Simulation summary

Compound & Symmetry & Functional & Unit-cell edge length a [angstrom] & c [angstrom] & Crystallographic density D$_{x}$ [g/cm3] & Average nearest-neighbor distance [angstrom] & Average interlayer spacing [angstrom] \\
\hline
WSeTe & P6$_{3}$mc & PBE+D3(BJ) & 3.387 & 13.24 & 9.858 & 2.603 & 6.619 \\